First-principles data

InGaN$_2$ in Pna2$_1$, #33 by DFT (r2SCAN) -> optical dielectric constant calculated with r2SCAN 6.64
Pb$_2$SiO$_6$ in C2/c, #15 by DFT (r2SCAN) -> optical dielectric constant calculated with r2SCAN 5.54